Computed values

According to r²SCAN, Y6Pt13Al4 (Im-3m, no. 229) (geometry optimized at the r²SCAN level) has a ballistic-limit conductance per cross-sectional area, current crossing the (001) plane of 0.257 ×10¹⁵ S/m², a ballistic-limit conductance per cross-sectional area, current crossing the (110) plane of 0.255 ×10¹⁵ S/m² and a ballistic-limit conductance per cross-sectional area, current crossing the (111) plane of 0.257 ×10¹⁵ S/m².

At the HSE level, LaTe2 (Pma2, no. 28) (r²SCAN geometry, b < a < c setting) (remark: without dispersion, so weakly bound layers or chains may lie too far apart; its Fermi surface is small, so slight doping could change this greatly) shows a ballistic-limit conductance per cross-sectional area, current crossing the (001) plane of 0.00226 ×10¹⁵ S/m², a ballistic-limit conductance per cross-sectional area, current crossing the (100) plane of 0.0115 ×10¹⁵ S/m², a ballistic-limit conductance per cross-sectional area, current crossing the (010) plane of 0.00835 ×10¹⁵ S/m², a ballistic-limit conductance per cross-sectional area, current crossing the (110) plane of 0.00820 ×10¹⁵ S/m², a ballistic-limit conductance per cross-sectional area, current crossing the (101) plane of 0.00865 ×10¹⁵ S/m² and a ballistic-limit conductance per cross-sectional area, current crossing the (011) plane of 0.00765 ×10¹⁵ S/m².

At the r²SCAN level, ScNiGa2 (Cmcm, no. 63) (r2SCAN-optimized geometry with lattice parameters a < c < b) shows a ballistic-limit conductance per cross-sectional area, current crossing the (001) plane of 0.391 ×10¹⁵ S/m², a ballistic-limit conductance per cross-sectional area, current crossing the (100) plane of 0.579 ×10¹⁵ S/m², a ballistic-limit conductance per cross-sectional area, current crossing the (010) plane of 0.400 ×10¹⁵ S/m², a ballistic-limit conductance per cross-sectional area, current crossing the (110) plane of 0.563 ×10¹⁵ S/m², a ballistic-limit conductance per cross-sectional area, current crossing the (101) plane of 0.545 ×10¹⁵ S/m² and a ballistic-limit conductance per cross-sectional area, current crossing the (011) plane of 0.437 ×10¹⁵ S/m².

According to LAK, beta-Sr2GeN2 (relaxed using the r2SCAN functional, a the shortest axis and c the longest) (remark: its Fermi surface is small, so slight doping could change this greatly) has a ballistic-limit conductance per cross-sectional area, current crossing the (001) plane of 0.0187 ×10¹⁵ S/m², a ballistic-limit conductance per cross-sectional area, current crossing the (100) plane of 0.0360 ×10¹⁵ S/m², a ballistic-limit conductance per cross-sectional area, current crossing the (010) plane of 0.00861 ×10¹⁵ S/m², a ballistic-limit conductance per cross-sectional area, current crossing the (110) plane of 0.0328 ×10¹⁵ S/m², a ballistic-limit conductance per cross-sectional area, current crossing the (101) plane of 0.0340 ×10¹⁵ S/m² and a ballistic-limit conductance per cross-sectional area, current crossing the (011) plane of 0.0149 ×10¹⁵ S/m².

At the HSE level, Sc2Ni2Sn (P4/mbm, no. 127) (geometry optimized at the r²SCAN level) shows a ballistic-limit conductance per cross-sectional area, current crossing the (001) plane of 0.693 ×10¹⁵ S/m², a ballistic-limit conductance per cross-sectional area, current crossing the (100) plane of 0.404 ×10¹⁵ S/m², a ballistic-limit conductance per cross-sectional area, current crossing the (110) plane of 0.366 ×10¹⁵ S/m², a ballistic-limit conductance per cross-sectional area, current crossing the (101) plane of 0.691 ×10¹⁵ S/m² and a ballistic-limit conductance per cross-sectional area, current crossing the (111) plane of 0.664 ×10¹⁵ S/m².

At the HSE level, Ir2Si (Pnma, no. 62) (r²SCAN geometry, b < a < c setting) shows a ballistic-limit conductance per cross-sectional area, current crossing the (001) plane of 0.307 ×10¹⁵ S/m², a ballistic-limit conductance per cross-sectional area, current crossing the (100) plane of 0.440 ×10¹⁵ S/m², a ballistic-limit conductance per cross-sectional area, current crossing the (010) plane of 0.437 ×10¹⁵ S/m², a ballistic-limit conductance per cross-sectional area, current crossing the (110) plane of 0.440 ×10¹⁵ S/m², a ballistic-limit conductance per cross-sectional area, current crossing the (101) plane of 0.394 ×10¹⁵ S/m² and a ballistic-limit conductance per cross-sectional area, current crossing the (011) plane of 0.422 ×10¹⁵ S/m².

At the HSE level, L12 YIn3 (geometry optimized at the r²SCAN level) shows a ballistic-limit conductance per cross-sectional area, current crossing the (001) plane of 0.668 ×10¹⁵ S/m², a ballistic-limit conductance per cross-sectional area, current crossing the (110) plane of 0.667 ×10¹⁵ S/m² and a ballistic-limit conductance per cross-sectional area, current crossing the (111) plane of 0.656 ×10¹⁵ S/m².

At the LAK level, simple cubic Sb (geometry optimized at the r²SCAN level) (remark: without dispersion, so weakly bound layers or chains may lie too far apart; the lattice has imaginary phonons at 295 K in one or more functionals) shows a ballistic-limit conductance per cross-sectional area, current crossing the (001) plane of 0.849 ×10¹⁵ S/m², a ballistic-limit conductance per cross-sectional area, current crossing the (110) plane of 1.02 ×10¹⁵ S/m² and a ballistic-limit conductance per cross-sectional area, current crossing the (111) plane of 1.13 ×10¹⁵ S/m².